Calculations on PrRhIn₅ (P4/mmm) with r2SCAN yield a states at the Fermi level per eV per atom of its element (Pr 5d) of 0.38, a states at the Fermi level per eV per atom of its element (Rh 4d) of 0.29, a states at the Fermi level per eV per atom of its element (In 5s) of 0.040 and a states at the Fermi level per eV per atom of its element (In 5p) of 0.18.
Calculations on tetragonal Ga<sub>2</sub>MoZn (I4/mmm) with r2SCAN yield a states at the Fermi level per eV per atom of its element (Mo 4d) of 0.27, a states at the Fermi level per eV per atom of its element (Zn 3d) of 0.009, a states at the Fermi level per eV per atom of its element (Ga 4s) of 0.001 and a states at the Fermi level per eV per atom of its element (Ga 4p) of 0.026.
With r2SCAN, we obtain for Hf2AlN MAX phase (P63/mmc) a states at the Fermi level per eV per atom of its element (Hf 5d) of 0.49, a states at the Fermi level per eV per atom of its element (Al 3p) of 0.15 and a states at the Fermi level per eV per atom of its element (N 2p) of 0.057.
With r2SCAN, we obtain for monoclinic Cu<sub>3</sub>Sb<sub>2</sub>Sr (C2/m) a states at the Fermi level per eV per atom of its element (Sr 4d) of 0.17, a states at the Fermi level per eV per atom of its element (Cu 3d) of 0.096, a states at the Fermi level per eV per atom of its element (Sb 5s) of 0.026 and a states at the Fermi level per eV per atom of its element (Sb 5p) of 0.39.
Calculations on hexagonal B<sub>6</sub>VY<sub>2</sub> (P6/mmm) with r2SCAN yield a states at the Fermi level per eV per atom of its element (Y 4d) of 0.39, a states at the Fermi level per eV per atom of its element (V 3d) of 0.39 and a states at the Fermi level per eV per atom of its element (B 2p) of 0.087.
With r2SCAN, we obtain for orthorhombic Al<sub>5</sub>MnRh<sub>6</sub> (Cmmm) a states at the Fermi level per eV per atom of its element (Mn 3d) of 0.15, a states at the Fermi level per eV per atom of its element (Rh 4d) of 0.17 and a states at the Fermi level per eV per atom of its element (Al 3p) of 0.089.
With r²SCAN+rVV10, we obtain for hexagonal Rh<sub>2</sub>SbTe<sub>2</sub> (P6<sub>3</sub>/mmc) a states at the Fermi level per eV per atom of its element (Rh 4d) of 0.36, a states at the Fermi level per eV per atom of its element (Sb 5s) of 0.015, a states at the Fermi level per eV per atom of its element (Sb 5p) of 0.27, a states at the Fermi level per eV per atom of its element (Te 5s) of 0.020 and a states at the Fermi level per eV per atom of its element (Te 5p) of 0.42.
With r²SCAN+rVV10, we obtain for orthorhombic CsRb<sub>2</sub>Te<sub>2</sub> (Cmcm) a states at the Fermi level per eV per atom of its element (Te 5s) of 0.013 and a states at the Fermi level per eV per atom of its element (Te 5p) of 0.15.